{"formula": "[Sn(NO3)(OH)(H2O)](aq)", "case": "roughly pyramidal, with the ion at the apex, singlet, ligand bound by 2 O; ligand, in any protonation state: nitrate", "xc": "ωB97M-V/SMD//B3LYP-D4 with no outer waters", "net atomic charge of tin from intrinsic atomic orbitals [e]": 1.17, "IAO charge on the NO3 ligand [e]": -0.74, "IAO-derived charge of the aquo ligand [e]": 0.17, "IAO charge on the hydroxide ligand [e]": -0.59, "IAO charge on the most positive H [e]": 0.440}